Simulation summary

orthorhombic LaRhO$_3$ in Pnma, $\mathrm{La_{Rh}}$ defect, in the growth that favours it most by r²SCAN with HSE06 band edges -> formation energy in the +1 charge state with the Fermi level at the valence band maximum 1.88 eV, formation energy in the 0 charge state with the Fermi level at the valence band maximum 2.16 eV